DFT results

formula  space group  system  theory  1D u_rms (H, 298 K, ML potential) [Å]
TaVH3  P4/nmm  element: H  PET-OMat, harmonic, on a structure that the potential relaxed and DFT didn't  0.129